Simulation summary

Within r2SCAN on HSE06 geometries, Al on Hf's site in HfZrO4 (space group Pc) (polar orthorhombic phase, Hf and Zr in alternate (001) planes, charge +1, spin 1, about C1 symmetry, nucleus: O with 1 Hf at 2.02 Å, 1 Zr at 2.12 Å and 1 O at 2.26 Å, 2.78 Å from the atom with the most spin) (remark: a lower, rearranged state exists) is found to have a quadrupolar coupling constant χ of oxygen-17 of -9.28 MHz and a N↑ − N↓ in the atom's Voronoi cell of 0.563 electrons.

one N atom replacing one O atom in amorphous Ga-Zn oxide (Ga:Zn atomic ratio 1:2) (oxygen site, original nearest neighbors: Ga 1.87 Å, Zn 1.99 Å, Zn 2.20 Å, Zn 2.21 Å) was studied in HISS (remark: a learned potential made the glass; not checked against measurements, and a related check on crystals missed; one site in one model), where its ΔE_rxn of O vacancy filling (½N2 reference, charge 0 → -1, EF = EC, negative when favored) equals -0.56 eV and its ΔE_rxn of O vacancy filling (½N2 reference, charge +2 → -1, EF = EC, negative when favored) equals -2.53 eV.

A Si atom (in Cl2HSi; bonded to H and 2 Cl, and to O of the surface) of reacted SiHCl3 (split into Cl2H2OSi (with OH from the slab, with no bond to the surface) and Cl (on Al)) on am-Al2O3 with a surface OH concentration of 7.2 per nm² (θ = 0.90 nm⁻²) was studied in PBEsol ΔSCF on r2SCAN+rVV10 geometries (remark: its lab check passed, but had no case like this; one small patch, and a learned potential made the glass; the surface is metastable, as it has a lower form; other products may be lower), where its Si 2p3/2 binding energy (referenced to the vacuum level of the adsorbate-free surface, calibrated to one measured line) equals 107.78 eV.

Within r2SCAN+rVV10, antipolar Pbca-ZrO2 with 12.5% of the host cations replaced by boron and 3.12% of the oxygen sites left vacant to compensate (fully relaxed Zr28B4O62 supercell, one special quasi-random structure) is found to have a CN_eff(B) of 3.0, a mean B bond length of 1.386 Å, a CN_eff(Zr) of 6.5, a mean Zr bond length of 2.137 Å, a CN_eff(O) of 2.8 and a mean O bond length of 1.984 Å.

Within ωB97M-V//ωB97X-D3(BJ), the gas-phase dissociation Mn(MeCp)(CO)3⁻ → Mn(MeCp)(CO)2⁻ + CO (remark: not checked against measurements; the double hybrid and the other functionals disagree; a structure keeps a stray imaginary mode; the ion is at best metastable; a dipole-bound anion wouldn't show in this basis) is found to have a dissociation energy D_0 of 0.50 eV.

the second intermediate in the aqueous cleavage of the Si-N bond of SiH(NH2)2-NHSiH3 (a cluster model of hydrogen-rich nitride or polysilazane) by water (3 further explicit waters, in pure water, associative path; at this point: adduct) was studied in B3LYP-D4/C-PCM, where its interatomic distance r(Si-N) for the bond to the departing group equals 2.003 Å, its length of the new Si-O bond equals 1.645 Å and its angle of the new bond relative to the bond to the leaving group equals 95 °.

a 5-layer stack of MoS2 in AbA CaC BcB CaC AbA stacking (site order: bottom to top, uppercase = anion) was studied in HSE06-D3(BJ) on r2SCAN+rVV10 geometries (remark: not checked against measurements), where its electrostatic potential jump from the vacuum below to the vacuum above equals 0.0 mV and its out-of-plane dipole moment per unit area P_2D (positive upward) equals 0.000 pC/m.

An O atom (of a hydroxyl; neighbours Zn at 1.98 Å (which has 4 O), Ga at 2.08 Å (5 O), In at 2.21 Å (5 O); H at 1.016 Å; 1.02 Å from the defect) at interstitial H (charge -1; as a hydroxyl; nearest metals Zn at 2.2 Å, Ga at 2.5 Å, Ga at 2.7 Å, In at 2.8 Å and Ga at 3.0 Å) in In-Ga-Zn oxide (amorphous, 1:3:2 metal atomic ratio) was studied in LAK ΔSCF on r2SCAN geometries (remark: a learned potential made the glass; it may ionize in a larger cell; metals trap two of the electrons, and in HSE06 such forms are almost never as stable as charge +1; includes a lasting rearrangement of the glass; without the cell's charged background, about 0.2 eV higher per unit of positive charge), where its O 1s core-level binding energy shift relative to the O average in the defect-free film equals 0.50 eV.

Within ωB97M-V/SMD//B3LYP-D4 with no outer waters, the aqueous [Mo(NH3)(H2O)5]³⁺ ion (spin-3/2 octahedral complex) is found to have a Wiberg index of the molybdenum–ammine bond of 0.45, a lowest Mo–OH2 Wiberg bond index of 0.33 and a max. WBI(Mo–OH2) of 0.37.

the gas-phase reaction BCl2(NMe2) → BHCl2 + MeN=CH2 was studied in transition-state theory on ωB97M-V//PBE0-D3(BJ) (remark: not checked against measurements), where its log10 of the high-pressure-limit rate constant in s⁻¹ at 200 °C equals -16.7, its log10 of the high-pressure-limit rate constant in s⁻¹ at 300 °C equals -11.4 and its log10 of the high-pressure-limit rate constant in s⁻¹ at 400 °C equals -7.7.

a free pair of neutral carbon and gallium atoms (b = 0 trajectory on the lowest electronic state found, as a function of relative translational energy) was studied in scalar-relativistic r2SCAN (remark: not checked against measurements), where its distance of closest approach at 1 eV equals 1.427 Å, its distance of closest approach at 3 eV equals 1.349 Å, its distance of closest approach at 10 eV equals 1.194 Å, its distance of closest approach at 30 eV equals 0.990 Å, its distance of closest approach at 100 eV equals 0.738 Å and its distance of closest approach at 300 eV equals 0.540 Å.

Within r²SCAN, the Bi_Hf defect in monoclinic HfO2 (μ_tot(q = +1) = 0 μB, μ_tot(q = 0) = 1 μB) (remark: one charge is never the lowest (negative U)) is found to have an offset ΔQ of the potential energy curve minima for charge states +1 and 0 of 1.50 amu^½ Å and a maximum ionic displacement between the +1 and 0 charge states of 0.12 Å.

Within scalar-relativistic MP2, a free pair of neutral iron and indium atoms (lowest state found, E(AB) − E(A) − E(B)) (remark: not checked against measurements) is found to have an E_int at R = 0.8 Å of 365.4 eV, an E_int at R = 0.9 Å of 233.9 eV, an E_int at R = 1 Å of 151.6 eV, an E_int at R = 1.1 Å of 99.63 eV, an E_int at R = 1.8 Å of 4.764 eV and an E_int at R = 2 Å of 1.652 eV.

The Ti_Mg defect in MgO (charge +2, atom: O with 1 Ti at 1.99 Å and 5 Mg at 2.15 to 2.27 Å, 2.0 Å from the defect) was studied in r²SCAN, where its net Bader charge on O in the ground state equals -1.52 e and its change in O Bader charge relative to the perfect crystal equals 0.15 e.

The Ru_Zr defect in baddeleyite (ZrO2) (μ_tot(q = -1) = 1 μB, μ_tot(q = -2) = 0 μB) was studied in HSE06, where its ε(-1/-2) − Ev equals 4.00 eV and its Ec − ε(-1/-2) equals 1.29 eV.

The Cr_i defect in cubic SrTiO3 was studied in r²SCAN (remark: a lower state may be missing), where its on-site magnetic moment of Cr in the +4 charge state, integrated over the PAW sphere equals 1.71 μB, its on-site magnetic moment of Cr in the +3 charge state, integrated over the PAW sphere equals 2.48 μB and its on-site magnetic moment of Cr in the +2 charge state, integrated over the PAW sphere equals 3.12 μB.

Within transition-state theory on rev-vdW-DF2//r2SCAN+rVV10, the reaction MoO2Cl2 → MoO2Cl* + Cl* at a full inhibitor layer of benzaldehyde (bound by benzaldehyde → C7H5O* + ½ H2; 2.0 per nm²) on clean Mo(110) (surface cell area 1.54 nm², p = 10 Pa) (remark: not checked against measurements; the inhibitors move aside, over an unknown barrier; the product can fall back, so it assumes a further step that takes 1 s; with estimated vibrations) is found to have a log10 of the site-normalised net rate (s⁻¹) at 250 °C, parallel reactions not considered of -9.6, a log10 of the site-normalised net rate (s⁻¹) at 400 °C, parallel reactions not considered of -7.5 and a log10 of the site-normalised net rate (s⁻¹) at 550 °C, parallel reactions not considered of -7.2.

The cell's unreacted Si-H bonds (7, held in place) around the step Si-H* + BCl3 → Si-BCl2* + HCl on Si(100)-(2×1), with one H on each dimer atom (1.2 nm² cell) was studied in PBEsol Born charges (remark: not checked against measurements; the product may have lower forms; rough, from few k-points), where its total IR intensity of their stretching modes after the reaction step (electric field normal to the surface) equals 67 km/mol.

a shorted capacitor of tetragonal (P4mm) PbTiO3 (001) between Ir-ended IrAl(001) electrodes (16 cation planes thick, ending in TiO2 below and PbO above, CsCl-type IrAl strained to fit the film, abrupt single-domain model) was studied in PBEsol with a finer k-mesh on r2SCAN+rVV10 geometries (remark: not checked against measurements; the electrode is strained by up to 8.3%), where its energy per unit area for upward polarization relative to downward equals -0.59 J/m^2.

gaseous CoBr2 (name: cobalt dibromide) was studied in ωB97X-D3(BJ), where its harmonic frequency 1 of 4 (lowest to highest) equals 60 1/cm, its harmonic frequency 2 of 4 (lowest to highest) equals 60 1/cm, its harmonic frequency 3 of 4 (lowest to highest) equals 221 1/cm and its harmonic frequency 4 of 4 (lowest to highest) equals 413 1/cm.

Within DD-r2SCAN, the N_O–F_i pair in quartz (SiO2) (space group P3_221) (lowest formation energy configuration for each q) (remark: not checked against measurements) is found to have an ε(+1/0) − Ev of 3.41 eV, a pressure coefficient of the (+1/0) transition level relative to the valence band maximum of 23 meV/GPa and a rate of change with pressure of EC − ET for the (+1/0) level of 106 meV/GPa.

Within r2SCAN-D4/SMD//B3LYP-D4, the aqueous reaction HF + Si(OH)3(SiH3) → SiF(OH)3 + SiH4 (undissociated molecules at 1 mol/L in pure water, no explicit solvent) (remark: checked against only a few measurements; the continuum hydrates HF too weakly) is found to have a Gibbs free energy change for the reaction at 25 °C of -160.7 kJ/mol.

Within ωB97M-V/SMD//B3LYP-D4, the aqueous cleavage of the Hf-O bond of Hf(OH)3-OHf(OH)3 (a cluster model of HfO2) by oxalic acid (pathway with the entering group first bound to the metal, at 1 M etchant with 3 more explicit waters) (remark: this method missed its lab check; rough, as its top isn't a saddle; the metal has fewer neighbors than in many solids, so may react far more easily than its film; the metal may hold too few waters; ωB97M-V's barriers on metals are below measured ones; forms with a further bridge, which can be much lower, were left out) is found to have a Δ‡G at 25 °C (greatest increase from the reactants or any preceding local minimum) of 70.8 kJ/mol and a base-10 logarithm of the per-bond Eyring rate in s⁻¹ at 25 °C and an etchant concentration of 1 mol L⁻¹ of 0.4.

Ti-doped polar orthorhombic ZrO2 (Pca2₁) with Ti on 12.5% of cation sites ((111) film with εxx = εyy = -2% in the film plane, one quasirandom Zr28Ti4O64 supercell, monodomain, index 1 for the long axis, index 3 for the polarization direction relative to fluorite) was studied in r²SCAN (remark: not checked against measurements), where its elastic stiffness constant C11 equals 339 GPa, its elastic stiffness constant C22 equals 379 GPa, its elastic stiffness constant C33 equals 364 GPa, its elastic stiffness constant C23 equals 116 GPa, its elastic stiffness constant C13 equals 87 GPa and its elastic stiffness constant C12 equals 129 GPa.

Within HSE06 on r2SCAN geometries, an O atom (bonded to 3 In; 3.87 Å from the defect) at an O vacancy holding two H (charge 0; as two H on metals; the missing O was bonded to 4 In; nearest metals In at 2.1 Å, In at 2.2 Å, In at 2.7 Å, In at 3.0 Å and In at 3.5 Å) in amorphous In-Zn oxide (In:Zn = 2:1) (remark: such values missed their lab check; a learned potential made the glass; the structure isn't a minimum in HSE06) is found to have a ¹⁷O quadrupolar coupling constant C_Q of 2.80 MHz.

the gas-phase dissociative ionization e⁻ + GaH2(OtBu) → GaH(OtBu)⁺ + H + 2 e⁻ was studied in B2GP-PLYP-D3(BJ)//ωB97X-D3(BJ) (remark: not checked against measurements), where its thermodynamic threshold energy at 0 K equals 9.94 eV.

Within B2GP-PLYP-D3(BJ)//ωB97X-D3(BJ), ion-pair production in the gas phase (e + HCNH → CH⁺ + NH⁻ + e) (parent molecule: iminomethyl radical) (remark: not checked against measurements) is found to have a thermodynamic threshold energy at 0 K of 17.50 eV.

the dissociation of SiCl3N(C(CH3)(NCH3))(CH3)* into Me-amd* and SiCl3* on Ni/Si-terminated NiSi(111) (Me-amd: N,N'-dimethylacetamidinate) was studied in optB88-vdW//rev-vdW-DF2 (remark: the same calculation in rev-vdW-DF2 missed its lab check; only an estimate, as no saddle converged), where its energy of the activated complex relative to the reactant in the gas phase equals -0.63 eV.

the unimolecular decomposition of SiHCl2Br(g) to SiCl2Br(g) and H(g) was studied in B2GP-PLYP-D3(BJ)//ωB97X-D3(BJ) (remark: not checked against measurements), where its BDE at 0 K equals 3.74 eV.

An ordered monolayer of the phosphonic acid C10H6F17O3P (R-PO(OH)2 → RPO3* + H2, R = 1H,1H,2H,2H-perfluorodecyl) on bare W(110) (2.83 molecules per nm², 1 per cell) was studied in rev-vdW-DF2, where its n(gauche) for the tail bonds equals 0 per cell, its average number of bonds to the surface equals 3 per molecule and its mean d(O_mol–W_surf) equals 2.07 Å.

Trimethoxy(propyl)silane adsorbed on a-Si3N4 with 4.3 NH2/nm² and 4.3 NH/nm² (1.16 nm² of surface per supercell) was studied in r2SCAN+rVV10 (remark: one patch of a glass that a learned potential made; the slab has a lower form), where its adsorption-induced dipole moment per cell, positive if its positive end points away from the surface equals 0.18 e Å, its ZPVE contribution to the adsorption energy equals 0.06 eV and its entropy change on adsorption (harmonic approximation, 250 °C, 1 bar) equals -221 J/(mol K).

An O atom (bonded to 1 Ga and 2 Zn; 3.34 Å from the defect) at interstitial H (charge -1; as a hydroxyl; nearest metals Zn at 2.4 Å, Zn at 2.4 Å, Ga at 3.1 Å, In at 3.4 Å and Ga at 3.4 Å) in In-Ga-Zn oxide (amorphous, 1:1:4 metal atomic ratio) was studied in r²SCAN (remark: such values missed their lab check; a learned potential made the glass; metals trap two of the electrons, and in HSE06 such forms are almost never as stable as charge +1), where its ¹⁷O quadrupolar coupling constant C_Q equals 5.09 MHz and its EFG asymmetry parameter η equals 0.44.